Calculated properties

K2Li2RhO4 (C2/m) | optB86b-vdW (remark: doubtful: it includes the strain energy of another functional's geometry) | ΔEf -1.58 eV/atom
β-tricalcium dinitride | SCAN (remark: doubtful: it includes the strain energy of another functional's geometry) | ΔEf -0.96 eV/atom [lab value: Ca3N2 (Ia-3): formation enthalpy -103.2 kcal/mol, or -0.895 eV/atom]